Simulation summary

## NbRh2Pt (P4/mmm), neutral Pt vacancy (V_Pt), 32-atom cell, μi = μi(pure element)
PBEsol results
formation energy: 3.1 eV

## MgBeZn2O4 (I-42m), substitutional Au impurity at the Mg site (Au_Mg), 1/4 substitution
HSE06 results
remark: doubtful: a hybrid seldom loses a moment, so this one has probably kept a false state from its start
theoretical width of the largest electronic gap close to EF: 1.856 eV
theoretical ε(lowest unoccupied) − ε(highest occupied): 0.000 eV
net spin magnetisation per cell: 0.000 μB
maximum atom-resolved spin moment: 0.000 μB